Computed values

Compound & Space group & Method & Atomic volume [Å³ per atom] \\
\hline
yttrium hafnium oxide Y$_{2}$HfO$_{5}$ & C2/c, No. 15 & DFT-HSE06 & 14.1 \\